First-principles data

An O atom (bonded to 2 In, 1 Ga and 1 Zn at 1.85 to 2.26 Å) in InGaZnO4 quenched into the amorphous state at 3 K ps⁻¹ (defect-free, melt-quenched sample 1) was studied in r2SCAN (remark: such values missed their lab check; a learned potential made the glass), where its quadrupole coupling C_Q of ¹⁷O equals -3.86 MHz and its field-gradient asymmetry η equals 0.38.

Within r2SCAN, an O atom (bonded to 2 Ga and 1 Zn; 2.86 Å from the defect) at interstitial H (charge +1; as a hydroxyl; nearest metals Ga at 2.4 Å, Ga at 2.5 Å, Ga at 2.5 Å, Zn at 2.6 Å and Zn at 2.7 Å) in amorphous GaZnO_x (Ga/Zn = 1/1) (remark: such values missed their lab check; a learned potential made the glass) is found to have a quadrupole coupling C_Q of ¹⁷O of 5.57 MHz and a field-gradient asymmetry η of 0.72.

Within HSE06 on r²SCAN geometries, an O atom (bonded to 3 In and 1 Zn; 2.84 Å from the defect) at interstitial H (charge +1; as a hydroxyl; nearest metals Zn at 2.3 Å, Zn at 2.4 Å, In at 2.4 Å, Zn at 2.4 Å and In at 2.8 Å) in amorphous InZnO_x (In/Zn = 1/2) (remark: such values missed their lab check; a learned potential made the glass) is found to have a quadrupole coupling C_Q of ¹⁷O of 2.56 MHz.

Within LAK on r²SCAN geometries, an O atom (bonded to 3 In; 3.45 Å from the defect) at interstitial H (charge -1; as H on metal; nearest metals In at 1.7 Å, In at 2.0 Å, Ga at 2.6 Å, Ga at 2.7 Å and Ga at 3.5 Å) in amorphous 3:2:1 indium-gallium-zinc oxide (remark: such values missed their lab check; a learned potential made the glass; usually not the lowest form at this charge) is found to have a quadrupole coupling C_Q of ¹⁷O of 4.78 MHz.

Within LAK on r²SCAN geometries, an O atom (bonded to 1 In and 2 Ga; 2.54 Å from the defect) at an O vacancy holding one H (charge -1; as H on metal; the missing O was bonded to 1 In and 2 Ga; nearest metals Ga at 1.5 Å, Ga at 1.7 Å, In at 2.7 Å, Zn at 3.1 Å and In at 3.5 Å) in amorphous 1:3:2 indium-gallium-zinc oxide (remark: such values missed their lab check; a learned potential made the glass; metals trap two of the electrons, and in HSE06 such forms are almost never as stable as charge +1) is found to have a quadrupole coupling C_Q of ¹⁷O of 4.63 MHz.

Within LAK on r²SCAN geometries, an O atom (neighbours Ga at 1.84 Å (which has 4 O), Ga at 1.90 Å (3 O), In at 2.10 Å (5 O); 2.87 Å from the defect) at an O vacancy holding one H (charge -1; as H on metal; the missing O was bonded to 2 Ga and 1 Zn; nearest metals Zn at 1.7 Å, Ga at 1.8 Å, Ga at 2.6 Å, Zn at 2.9 Å and In at 3.2 Å) in amorphous 2:1:2 indium-gallium-zinc oxide (remark: such values missed their lab check; a learned potential made the glass; it may ionize in a larger cell; metals trap two of the electrons, and in HSE06 such forms are almost never as stable as charge +1; includes a lasting rearrangement of the glass) is found to have a quadrupole coupling C_Q of ¹⁷O of 5.95 MHz and a field-gradient asymmetry η of 0.35.

An O atom (bonded to 2 In and 2 Zn; 2.77 Å from the defect) at an O vacancy (charge +2; the missing O was bonded to 3 In and 1 Zn; nearest metals In at 2.4 Å, Zn at 2.5 Å, In at 2.6 Å, In at 2.6 Å and In at 3.4 Å) in amorphous 2:1:1 indium-gallium-zinc oxide was studied in r2SCAN (remark: such values missed their lab check; a learned potential made the glass), where its quadrupole coupling C_Q of ¹⁷O equals -1.70 MHz and its field-gradient asymmetry η equals 0.41.